Simulation summary

RPBE ΔSCF on r²SCAN+rVV10 geometries gives a surface Rh atom (bonded to 9 Rh, and to S of the adsorbate; 0.1 Å above the adsorbate-free surface's top heavy atom; one of 3 alike) beside reacted COS (split into CO (on Rh) and S (on Rh)) on bare Rh(111) (coverage 1.01 per nm²) (remark: its lab check passed, but had no case like this; other products may be lower) a core-level Rh 3d5/2 binding energy (from the Fermi level, calibrated to one measured line) of 307.07 eV and a core-level Rh 3d5/2 binding-energy shift (relative to the substrate's own line) of -0.15 eV.